Task: estimate the r²SCAN result for Pd$_{5}$Te [Cmmm].
Answer: palladium 4d occupation number per atom 9.3, band center ε_4d − E$_{F}$ of occupied Pd states -2.56 eV, tellurium 5s occupation number per atom 1.7, band center ε_5s − E$_{F}$ of occupied Te states -12.47 eV, tellurium 5p occupation number per atom 3.7 and band center ε_5p − E$_{F}$ of occupied Te states -5.49 eV